{"formula": "ScNiGe", "sg": "Pnma, orthorhombic", "xc": "r2SCAN meta-GGA", "lowest plasma frequency of any direction [eV]": 2.82, "highest plasma frequency of any direction [eV]": 4.45, "plasma frequency along a [eV]": 3.15, "plasma frequency along b [eV]": 4.45, "plasma frequency along c [eV]": 2.82, "root-mean-square Fermi velocity [10⁵ m/s]": 4.11}
{"formula": "CuMg₂InSe₄", "sg": "Cm, monoclinic", "xc": "r2SCAN meta-GGA", "formation energy [eV/atom]": -0.98}
{"formula": "YPS", "sg": "Pnma, orthorhombic", "xc": "r2SCAN meta-GGA", "bulk modulus [GPa]": 85}
{"formula": "Ni₃GeS", "sg": "Pmc2₁, orthorhombic", "xc": "r2SCAN+rVV10", "magnetic moment [μB/atom]": 0.00}
{"formula": "CdAs₂", "sg": "I4₁22, tetragonal", "case": "(110) surface plane", "xc": "r2SCAN meta-GGA", "surface energy [J/m2]": 0.60}
{"formula": "Tb₄O₄S₃", "sg": "Amm2, orthorhombic", "case": "(101) surface plane", "xc": "r2SCAN meta-GGA", "surface energy [J/m2]": 1.02}
{"formula": "ordered Mg₀.₂₅Zn₀.₇₅Te", "sg": "I4̄2m, tetragonal", "case": "temperature: 300, mass of: Mg, mass: 65.4", "xc": "Boltzmann equation in r2SCAN, with Mg's mass set to 65.4", "share of the lattice thermal conductivity that is tunnelling between modes at 300 K by the Boltzmann equation in r2SCAN, with one element's mass changed [%]": 1.19, "share of the heat-carrying phonons' scattering that is by four-phonon collisions at 300 K by the Boltzmann equation in r2SCAN, with one element's mass changed [%]": 17.8, "free path beyond which half of the heat is carried at 300 K by the Boltzmann equation in r2SCAN, with one element's mass changed [nm]": 299.7, "lattice thermal conductivity along a at 300 K by the Boltzmann equation in r2SCAN, with one element's mass changed [W/(m K)]": 11.91, "lattice thermal conductivity along b at 300 K by the Boltzmann equation in r2SCAN, with one element's mass changed [W/(m K)]": 11.91, "lattice thermal conductivity along c at 300 K by the Boltzmann equation in r2SCAN, with one element's mass changed [W/(m K)]": 11.41}
{"formula": "HfTaSe₄", "sg": "C2/m, monoclinic", "xc": "r2SCAN meta-GGA", "volume [Å³/atom]": 24.6}
{"formula": "Hf₂AlN MAX phase", "case": "(101̄1) surface plane", "xc": "r2SCAN meta-GGA", "work function [eV]": 3.97}
{"formula": "Ca2Si3O8", "sg": "C2/m", "xc": "r2SCAN meta-GGA", "magnetic moment [μB/atom]": 0.00}
{"formula": "Sc₄SbS₃", "sg": "P6₃/mmc, hexagonal", "case": "(202̄1) surface plane", "xc": "r2SCAN+rVV10", "surface energy [J/m2]": 1.19}
{"formula": "Li₂MgGeTe₄", "sg": "I4̄, tetragonal", "xc": "HSEsol", "remark": "without LO-TO splitting", "highest zone-center phonon [cm-1]": 342}
{"formula": "Ag₂HgSnSe₄", "sg": "Pmn2₁, orthorhombic", "xc": "HSE06+D3", "formation energy [eV/atom]": -0.28}
{"formula": "L21 Fe₂TiSi", "case": "temperature: 300, mass of: Si, mass: 18.0", "xc": "Boltzmann equation in r2SCAN, with Si's mass set to 18", "share of the lattice thermal conductivity that is tunnelling between modes at 300 K by the Boltzmann equation in r2SCAN, with one element's mass changed [%]": 0.25, "share of the heat-carrying phonons' scattering that is by four-phonon collisions at 300 K by the Boltzmann equation in r2SCAN, with one element's mass changed [%]": 2.6, "free path beyond which half of the heat is carried at 300 K by the Boltzmann equation in r2SCAN, with one element's mass changed [nm]": 76.9, "lattice thermal conductivity along a at 300 K by the Boltzmann equation in r2SCAN, with one element's mass changed [W/(m K)]": 58.16, "lattice thermal conductivity along b at 300 K by the Boltzmann equation in r2SCAN, with one element's mass changed [W/(m K)]": 58.16, "lattice thermal conductivity along c at 300 K by the Boltzmann equation in r2SCAN, with one element's mass changed [W/(m K)]": 58.16}
{"formula": "CuMg₂AlSe₄", "sg": "I4̄2m, tetragonal", "xc": "an optimally tuned hybrid (PBE-based)", "tuned share of exact exchange at short range [%]": 28.0, "spread of the Wannier function that it's tuned on [Å²]": 4.33}
{"formula": "IrSbSe₄", "sg": "C2/m, monoclinic", "xc": "r2SCAN+rVV10", "shear modulus [GPa]": 26, "Young's modulus [GPa]": 65}